Calculated properties

Task: estimate the RPBE-D3//r²SCAN+rVV10 result for SiHMe3 adsorbed on β-Si3N4(0001) with 6.0 F and 6.0 NH per nm² (coverage 0.67 per nm², intact) (remark: not checked against measurements).
Answer: adsorption energy, negative when adsorption is favourable -0.54 eV

Task: estimate the PBEsol ΔSCF on r²SCAN+rVV10 geometries result for a Cl atom (in ClOS; bonded to S, and to Hf of the surface) of reacted SOCl2 (split into ClOS (on Hf and O) and Cl (on Hf)) on monoclinic HfO2(-111) hydroxylated to 2.3 bridged and 2.3 terminal OH groups/nm² (coverage 0.76 per nm²) (remark: not checked against measurements; other products may be lower).
Answer: Cl 2p3/2 binding energy shift relative to Cl bonded to S in gas-phase SOCl2 -2.20 eV

Q: What does DFT (r2SCAN) give for Ca on In's site in InAl7N8 [Cm] (an ordered alloy)?
A: The nearest-neighbour Ca–N distance, charge state 0 is 2.17 angstrom, the off-center distance of the Ca dopant, charge state 0 is 0.12 angstrom, the nearest-neighbour Ca–N distance, charge state -1 is 2.17 angstrom and the off-center distance of the Ca dopant, charge state -1 is 0.03 angstrom.

Q: What does B3LYP-D4/C-PCM with no outer waters give for aqueous [V(H2O)6]³⁺ (octahedral, triplet)?
A: The harmonic wavenumber of the highest-frequency mode is 3797 cm^-1.

Q: What does optB88-vdW//rev-vdW-DF2 give for CH3O adsorbed on the Al/Ni-terminated NiAl(110) surface (remark: the same calculation in rev-vdW-DF2 missed its lab check)?
A: The formation energy relative to CH4(g), H2O(g) and H2(g) is 0.08 eV.

Task: estimate the LAK on r²SCAN geometries result for an H atom (neighbours Zn at 1.66 Å (which has 3 O), Zn at 1.83 Å (4 O); nearest O at 2.42 and 2.60 Å) at interstitial H (charge -1; as H on metal; nearest metals Zn at 1.7 Å, Zn at 1.8 Å, Ga at 2.2 Å, Zn at 2.9 Å and Zn at 3.1 Å) in amorphous In-Ga-Zn-O (In:Ga:Zn = 1:1:2) (remark: such values missed their lab check, which had only other elements; a learned potential made the glass; usually not the lowest form at this charge; includes a lasting rearrangement of the glass).
Answer: NQCC C_Q for ²H 0.032 MHz and asymmetry parameter η of the electric field gradient tensor 0.81

Task: estimate the B2GP-PLYP-D3(BJ)//ωB97X-D3(BJ) result for the gas-phase dissociation WCp(NO) → WCp + NO (remark: not checked against measurements; a ground state's spin is unsure; a structure keeps a stray imaginary mode).
Answer: bond dissociation energy at 0 K 3.68 eV

Task: estimate the ωB97M-V//ωB97X-D3(BJ) result for gaseous BF3(SMe2) (name: (dimethyl sulfide)trifluoroboron).
Answer: S 3p component of the MO hosting the attached electron after dissociation of the anion 89 %, H 1s component of the MO hosting the attached electron after dissociation of the anion 5 % and square root of the mean-square radius of the fragmented anion's excess-electron orbital 1.5 angstrom